1. purple plague (#225), Sn impurity, rich limits from the elemental reference phases or the onset of spontaneous vacancy formation, neglecting secondary compound phases: optB86b-vdW on r²SCAN geometries (remark: the same calculation in r2SCAN missed its lab check) equilibrium Ea for Al-vacancy-assisted diffusion from the ground-state site, Au-rich 1.64 eV, equilibrium activation energy Q for diffusion via Al vacancies in the Al-rich limit, measured from its lowest-energy site 2.42 eV
2. aqueous conversion of [Sr(C4H5O6)(H2O)7]⁺ (dodecahedral, singlet, ligand bound by 1 carboxyl O, protonated at alcohol O ×2 and carboxyl O) to [Sr(C4H5O6)(H2O)6]⁺ (capped square antiprismatic, singlet, ligand bound by 2 alcohol OH and 1 carboxyl O, protonated at carboxyl O and coordinated alcohol O ×2), balanced by liquid water; ligand, in any protonation state: L-tartrate: r²SCAN-D4/SMD//B3LYP-D4 with no outer waters (remark: not checked against measurements) standard Gibbs energy difference (products − reactants) at 25 °C 15.5 kJ/mol